Calculated properties

In the lab, undoped AlAgS2 (chalcopyrite, I-42d) shows a band gap of 3.13 eV. We ran PBEsol on Sc replacing Al (Sc_Al) in AlAgS2 in No. 156 (1 in 9) and found that its calculated largest Eg near the Fermi energy is 1.677 eV and its calculated E_gap (HOMO-LUMO) is 1.677 eV. We ran PBE+D3 on Sb replacing Ge (Sb_Ge) (site 2 of 2) in CdGeAs2 in No. 38 (1 in 8) and found that its electronic density of states near the Fermi level (within about 0.4 eV) is 0.298 states/eV per atom. We ran SevenNet-l3i5 (machine-learned potential) on LaSiGeTaO8 in I-4m2 and found that its E_f is -2.5 eV per atom. We ran SevenNet-0+D3(BJ) (machine-learned potential) on Ga3InSe2S2 in No. 6 and found that its E_f is -0.6 eV per atom. When Zr4SnHf3S16 in No. 12 is calculated with PBE+D3(BJ), the Hf–neighbour distance averaged over the 6 closest atoms is 2.539 Å and the Sn–neighbour distance averaged over the 6 closest atoms is 2.580 Å. When the (111) surface of L12 MnNi3 in Pm-3m (4.0 Å film) is calculated with PBE (remark: doubtful: it includes the strain energy of another functional's geometry), the surface energy per unit area is 2.3 J m⁻². When InGaNAs in P3m1 is calculated with PBEsol, the lowest q = 0 optical phonon frequency ν_opt (minus sign if imaginary) is 67.62 cm⁻¹. We ran PBE on a neutral Ga vacancy defect (Vac_Ga) in Ga3InN4 in No. 186 (32-atom cell) and found that its mean outward NN displacement Δr around the defect is 0.232 Å and its largest host-atom relaxation distance is 0.288 Å. We ran PBEsol on the (100) face of Ga2Pd2Ce in No. 129 (4.2 Å film) and found that its magnetization M is 0.3 μB/atom. We ran PBE on a 2D form of W4TeSe7 and found that its calculated electronic band gap is 1.6 eV. We ran r2SCAN on F substituting for O in α-quartz SiO2 in P3221 (1 in 18) (remark: doubtful: the result may have an error that comes from the set-up or the analysis) and found that its average of the 2 shortest interatomic distances from the doping site is 2.071 Å. When the (100) face of argutite (GeO2) (8.8 Å film) is calculated with PBEsol, the average nearest-neighbour interatomic distance is 1.863 Å, the geometric slab thickness excluding atomic radii is 8.625 Å and the minimum distance between any two atoms is 1.833 Å. We ran PBEsol on a neutral O vacancy defect (Vac_O) (site 1 of 6) in Ti2HfBa3O9 in No. 8 (30-atom cell) and found that its mean outward NN displacement Δr around the defect is 0.190 Å and its largest host-atom relaxation distance is 0.217 Å. We ran LDA on neutral Sb on the Sc site (Sb_Sc) in PdScSb in No. 44 (under +0.75% of biaxial strain in the (110) plane (on the ordered crystal's own axes), 24-atom cell, from the pure elements) (remark: doubtful: it includes the strain energy of another functional's geometry) and found that its formation enthalpy is 3.0 eV. We ran HSE06@PBE on a neutral O vacancy defect (Vac_O) (site 3 of 4) in ZnMg3O4 in No. 6 (32-atom cell) and found that its calculated largest Eg near the Fermi energy is 2.574 eV and its calculated E_gap (HOMO-LUMO) is 2.574 eV. When AlFe2W in No. 225 is calculated with r2SCAN (remark: not the ground state), the magnetization M is 0.2 μB/atom.